Simulation summary

formula & symmetry & case & experimental value & method & result \\
\hline
Ti4Be2ZnB4 & Cmmm & - & - & linear response in r2SCAN & electron-phonon coupling λ in r2SCAN 0.25 \\
Cs2RbKHf2Mo2N8 & P21 & (110) surface & - & DFT-r2SCAN & surface energy 1.17 J/m² \\
Hf1 N5 Ta1 Ti3 & Cm & - & - & DFT-r2SCAN & density 9.32 g/cm³; energy above competing phases 69 meV/atom; cohesive energy 6.98 eV/atom; states at Fermi level 0.35 per eV per atom \\
S4 Se1 Y5 & I4/m & - & - & DFT-r2SCAN & shear modulus 46 GPa; Young's modulus 120 GPa \\
GePS & Pnma & - & - & DFT-r2SCAN & density 2.73 g/cm³; energy above competing phases 69 meV/atom; cohesive energy 3.57 eV/atom \\
Al2 Ge1 O6 Sr1 & P2$_1$/c & - & - & G0W0 with spin-orbit coupling & calculated band gap 6.83 eV \\
S1 Sc2 Se1 & P$\bar{6}$m2 & - & - & DFT-r2SCAN & energy of formation -1.93 eV per atom \\
LaMo6Se8 & R-3 & - & band gap = 0 eV (Chevrel phase, a metal, no gap) & DFT-r2SCAN & calculated band gap 0.00 eV \\